DFT results

HSE06 gives Na6Cd7S10 in Cm a theoretical least direct gap of 2.23 eV and a theoretical band gap with spin-orbit coupling of 2.23 eV. In the lab, Na6Cd7S10 (monoclinic) shows a band gap of 2.62 eV (298 K).